According to DFT-r2SCAN, V_O defect in the interface region of HfO2 on Si(001) (1.1 Å into the amorphous HfO2 from interface 1, the upper (001) face of Si against HfO2, total charge 0, reaction: the O vacancy + H2 → 2 H on its cations) (remark: one path at one site in one model; the bonds that change differ from those named; more than one step, with one saddle converged; the reactants have a lower arrangement; only H's modes are counted; not checked against measurements) has a zero-point energy contribution to the forward reaction barrier for hydrogen (¹H) of -0.053 eV, a ZPE correction to E_a,fwd with D in place of H of -0.038 eV, a ΔE_ZPE,rev (H) of -0.060 eV, a ZPE(transition state) − ZPE(final state) for deuterium of -0.042 eV, a ΔE_ZPE (reaction, H) of 0.006 eV and a ZPE correction to the reaction energy (D) of 0.005 eV. At the DFT-r2SCAN level, a regular N atom near the interface of nitrided SiO2 on the polar faces of 4H-SiC (1.2 Å into the amorphous SiO2 from interface 1, the Si face, (0001), of 4H-SiC against nitrided SiO2, total charge +1, reaction: H in a bond of the channel → H on the interface's N) (remark: one path at one site in one model; only H's modes are counted; not checked against measurements) shows a zero-point energy contribution to the forward reaction barrier for hydrogen (¹H) of -0.115 eV, a ZPE correction to E_a,fwd with D in place of H of -0.082 eV, a ΔE_ZPE,rev (H) of -0.178 eV, a ZPE(transition state) − ZPE(final state) for deuterium of -0.126 eV, a ΔE_ZPE (reaction, H) of 0.063 eV and a ZPE correction to the reaction energy (D) of 0.044 eV. According to DFT-r2SCAN, an N dangling bond (backed by two Ga and one Al) near the interface of Si3N4 on the polar faces of Al0.25Ga0.75N (0.8 Å into the Al0.25Ga0.75N from interface 2, the N face, (000-1), of Al0.25Ga0.75N against Si3N4, total charge 0, reaction: N-H + H′2 → N-H′ + HH′) (remark: one path at one site in one model; more than one step, with one saddle converged; only H's modes are counted; not checked against measurements) has a zero-point energy contribution to the forward reaction barrier for hydrogen (¹H) of -0.157 eV, a ZPE correction to E_a,fwd with D in place of H of -0.111 eV, a ΔE_ZPE,rev (H) of -0.157 eV, a ZPE(transition state) − ZPE(final state) for deuterium of -0.111 eV, a ΔE_ZPE (reaction, H) of 0.000 eV and a ZPE correction to the reaction energy (D) of 0.000 eV.